Task: estimate the transition-state theory on HSE06-D3(BJ)//r²SCAN+rVV10 with a ωB97M-V cluster correction result for the etch step (*CH2)SiF(CH3)2 + H2O(g) → *CH3 + SiF(CH3)2(OH)(g) (H2O breaking the last Si-C back bond) on hydroxylated (101) face of α-cristobalite (SiO2) bearing 4.9 Q³ silanols per nm² (1.63 nm² cell) (remark: r2SCAN+rVV10 missed its lab check on barriers).
Answer: common logarithm of the rate in s⁻¹ per empty site for crossing the barrier from the gas at 1 Torr and 25 °C -26.4, common logarithm of the rate in s⁻¹ per empty site for crossing the barrier from the gas at 1 Torr and 250 °C -14.1, common logarithm of the rate in s⁻¹ per empty site for crossing the barrier from the gas at 1 Torr and 600 °C -7.4, log10 k (k in s⁻¹, reaction from the adsorbed state, 25 °C) -25.0, log10 k (k in s⁻¹, reaction from the adsorbed state, 250 °C) -8.7 and log10 k (k in s⁻¹, reaction from the adsorbed state, 600 °C) -0.1